Calculations on rhombohedral C2 S2 Sc1 Tl1 Zr2 (space group R3̄m, No. 166) with r2SCAN yield a net magnetic moment μ of 0.00 μ_B/atom. With r2SCAN+rVV10, we obtain for Na2Si9P2 (space group P-4m2) a net magnetic moment μ of 0.00 μ_B/atom. Calculations on tetragonal Mo1 S4 Zn1 (space group I4̄, No. 82) with vdW-DF3-opt2 yield a net magnetic moment μ of 0.00 μ_B/atom. With r2SCAN+rVV10, we obtain for rhombohedral Bi2 C2 Hf1 Sc2 (space group R3̄m, No. 166) a net magnetic moment μ of 0.00 μ_B/atom. Calculations on trigonal N6 Ta1 W3 (space group P3̄1m, No. 162) with r2SCAN yield a net magnetic moment μ of 0.00 μ_B/atom. Calculations on hexagonal Al1 O2 Ti4 (space group P6₃/mmc, No. 194) with r2SCAN yield a net magnetic moment μ of 0.00 μ_B/atom. With r2SCAN, we obtain for hexagonal C1 N1 Sc1 W1 (space group P6₃mc, No. 186) a net magnetic moment μ of 0.00 μ_B/atom. Calculations on trigonal P3 Si1 W1 (space group P3̄m1, No. 164) with r2SCAN yield a net magnetic moment μ of 0.00 μ_B/atom. Calculations on LiAsN2 (space group I-42d) with r2SCAN+rVV10 yield a net magnetic moment μ of 0.00 μ_B/atom. With r2SCAN, we obtain for cubic Bi2 Ca4 Se1 (space group Fd3̄m, No. 227) a net magnetic moment μ of 0.00 μ_B/atom. Calculations on monoclinic O4 Rb1 Ti2 (space group C2/m, No. 12) with r2SCAN yield a net magnetic moment μ of 0.00 μ_B/atom. With r2SCAN+rVV10, we obtain for La3ZnAlSeS6 (space group P21) a net magnetic moment μ of 0.00 μ_B/atom. With r2SCAN, we obtain for monoclinic Na5 Sb1 Se8 W1 (space group C2, No. 5) a net magnetic moment μ of 0.00 μ_B/atom. With PBEsol, we obtain for hexagonal C4 Cr1 Ti3 (space group P6₃/mmc, No. 194) a net magnetic moment μ of 0.00 μ_B/atom. With r2SCAN, we obtain for rhombohedral Ge1 La2 Te1 (space group R3̄m, No. 166) a net magnetic moment μ of 0.00 μ_B/atom. With r2SCAN+U+rVV10, we obtain for cubic Ni1 O7 Tc1 V1 (space group P2₁3, No. 198) a net magnetic moment μ of 0.00 μ_B/atom. Calculations on Ni5Ge3 (space group C2/c) with r2SCAN yield a net magnetic moment μ of 0.00 μ_B/atom. With optB86b-vdW, we obtain for tetragonal H2 Li4 O3 (space group I4/mmm, No. 139) a net magnetic moment μ of 0.00 μ_B/atom. Calculations on trigonal Al1 La1 Si2 (space group P3̄m1, No. 164) with r2SCAN yield a net magnetic moment μ of 0.00 μ_B/atom. With r2SCAN, we obtain for Ni2Sn5 (space group P4/nmm) a net magnetic moment μ of 0.00 μ_B/atom. With r2SCAN, we obtain for Pb3Ge2O10 (space group C2/m) a net magnetic moment μ of 0.00 μ_B/atom. Calculations on rhombohedral Os1 Re4 Ta4 Ti1 (space group R3̄m, No. 166) with r2SCAN yield a net magnetic moment μ of 0.00 μ_B/atom. With r2SCAN, we obtain for cubic Ba6 Co1 Pd24 Y6 Zn8 (space group Pm3̄m, No. 221) (remark: the magnetic order is undecided) a net magnetic moment μ of 0.00 μ_B/atom. With r2SCAN, we obtain for Li11N4H (space group P63mc) a net magnetic moment μ of 0.00 μ_B/atom. With r2SCAN+D4, we obtain for trigonal Se4 Ta1 W1 (space group P3m1, No. 156) a net magnetic moment μ of 0.00 μ_B/atom. Calculations on HfNb3Ge4Sb3Te (space group P4mm) with r2SCAN yield a net magnetic moment μ of 0.00 μ_B/atom. With r2SCAN, we obtain for orthorhombic C2 Li2 (space group Cmce, No. 64) a net magnetic moment μ of 0.00 μ_B/atom. Calculations on trigonal Cu3 Li1 O8 P4 Y8 (space group P3̄m1, No. 164) with r2SCAN yield a net magnetic moment μ of 0.00 μ_B/atom. Calculations on orthorhombic La2 Mg1 Se3 Te1 (space group Pnma, No. 62) with r2SCAN yield a net magnetic moment μ of 0.00 μ_B/atom. Calculations on orthorhombic Cu1 Ir1 O12 Pt2 Ru2 (space group Cmmm, No. 65) with r2SCAN yield a net magnetic moment μ of 0.00 μ_B/atom. Calculations on tetragonal Pd2 Pt1 Ta1 (space group I4/mmm, No. 139) with LDA yield a net magnetic moment μ of 0.00 μ_B/atom. Calculations on trigonal C54 Nb27 V26 Y1 (space group P3̄m1, No. 164) with PBEsol yield a net magnetic moment μ of 0.00 μ_B/atom.